| Crystal | Space group | Case | expt. | Theory | Remark | Result |
|---|---|---|---|---|---|---|
| hexagonal Li$_3$P | P6$_3$/mmc, no. 194 | +2% biaxial strain in the (0001) plane | unstrained Li3P (Na3As type, P63/mmc): a = 4.264, c = 7.579 Å; unstrained Li3P (hexagonal, P63/mmc): density = 1.44 g/cm³ (calculated from X-ray cell) | DFT-PBEsol | - | a-axis length 4.314 Å; unit cell dimension c 7.547 Å; density 1.414 g/cm³; mean distance to the closest neighbouring atom 2.502 Å; shortest P nearest-neighbour distance 2.491 Å; first-shell P bond distance (max.) 2.791 Å |
| ordered HfSe$_{1.5}$Te$_{0.5}$ | P$\bar{3}$m1, no. 164 | - | - | rSCAN | doubtful: it includes the strain energy of another functional's geometry | formation enthalpy -1.4 eV atom⁻¹ |
| Fe$_2$Pt | P$\bar{3}$m1, no. 164 | - | - | AM05 | - | total magnetic moment per atom 1.9 Bohr magnetons per atom |
| ZrAl$_2$BaO$_6$ | R32, no. 155 | - | - | rigid-ion Morse (force field) | - | average volume per atom 11 A^3/atom |
| S2Se2VW | - | atomically thin sheet, at the lattice parameters of NbWS2Se2 | - | DFT-PBE | - | work function 5.6 eV |
| MnNaKF$_4$ | I4mm, no. 107 | - | - | DFT-r2SCAN | - | maximum spin magnetic moment on a single atom 4.131 μB |
| L10 MnPt | - | +3% uniaxial strain along [001] | unstrained MnPt (β1, primitive tetragonal, P4/mmm): a = 2.827 Å (50 at.% Pt, c/a = 1.298, X-ray diffraction) | DFT-PBEsol | doubtful: the run may have ended in a false, metastable or unconverged electronic or spin state | a-axis length 2.714 Å; unit cell dimension c 3.807 Å; density 14.81 g/cm³; mean distance to the closest neighbouring atom 2.703 Å; shortest Mn nearest-neighbour distance 2.703 Å; first-shell Mn bond distance (max.) 2.714 Å |
| NiAs-type CuSn | - | - | - | MACE-MPA-0 (machine-learned potential) | without LO-TO splitting | highest optical phonon frequency at Γ 198 1/cm |
| ordered PtGe$_{0.5}$Si$_{0.5}$ | P2$_1$, no. 4 | - | - | PET-OMat-S (machine-learned potential) | - | average volume per atom 17 A^3/atom |
| Bi$_2$Ba$_2$O$_5$ | P2$_1$/c, no. 14 | -2.4% biaxial strain in the (001) plane | - | DFT-r2SCAN | - | first-shell Bi bond distance (max.) 2.492 Å; strain perpendicular to the (001) plane 2.389 % |
| LiLaPbP2 | Pmmm | -2.25% biaxial strain in the (001) plane, other dimensions held | - | DFT-PBE | doubtful | elastic strain energy 11.90 meV per atom |
| 3C-GaP | - | - | electron mass = 0.25 m_e (n-type, cyclotron mass, B along [100], pulsed-field cyclotron resonance) | WC | - | m$_e$* 0.32 m0 |